Compound & Symmetry & System & Theory & Result \\
\hline
MgLaCuZn & F$\bar{4}$3m, No. 216 & (1 1 0) face, 4.9 Å film & HSE06 & density of states within about 0.2 eV of the Fermi energy 0.330 states/eV per atom \\
HfZrTa$_2$Si$_2$ & I4mm, No. 107 & (1 0 0) face, 7.6 Å film & rev-vdW-DF2 & density of states within about 0.2 eV of the Fermi energy 1.032 states/eV per atom \\
CaY$_2$Zn$_2$ & P4/mbm, No. 127 & (1 0 0) face, 12.3 Å film & r2SCAN & density of states within about 0.2 eV of the Fermi energy 1.055 states/eV per atom \\
Cr$_2$Fe$_5$ & I4/mmm, No. 139 & (0 0 1) face, 9.6 Å film & PBEsol & density of states within about 0.2 eV of the Fermi energy 1.250 states/eV per atom; near-E$_F$ spin polarization 61.17 %; largest single-site spin moment (m$_{max}$) 2.490 Bohr magnetons \\
Ag$_6$Al & I4/mmm, No. 139 & - & LDA & density of states within about 0.2 eV of the Fermi energy 0.267 states/eV per atom \\
Sc$_3$Zn$_7$Ga$_2$ & C2/m, No. 12 & (1 0 0) face, 8.5 Å film & HSEsol & density of states within about 0.2 eV of the Fermi energy 0.429 states/eV per atom \\
HfTiPd4Al2 & P-6m2 & (11-20) surface, 6.3 Å film & HISS & density of states within about 0.2 eV of the Fermi energy 0.578 states/eV per atom \\
ZrTi$_2$Nb$_6$ & C2/m, No. 12 & - & HSE06 & density of states within about 0.2 eV of the Fermi energy 1.188 states/eV per atom \\
InGa$_3$N$_2$Sb$_2$ & R3m, No. 160 & (11$\bar{2}$0) face, 5.7 Å film & PBEsol & density of states within about 0.2 eV of the Fermi energy 0.101 states/eV per atom \\
CaScAu4 & - & (110) film, about 10 Å thick, with Cu for the outermost Au & HSE06 & density of states within about 0.2 eV of the Fermi energy 0.480 states/eV per atom \\
TiCu$_3$ & P6$_3$/mmc, No. 194 & - & optB86b-vdW & density of states within about 0.2 eV of the Fermi energy 1.016 states/eV per atom \\
Y$_2$SnC & P6$_3$/mmc, No. 194 & (11$\bar{2}$0) face, 9.0 Å film & r2SCAN+SOC & density of states within about 0.2 eV of the Fermi energy 0.326 states/eV per atom \\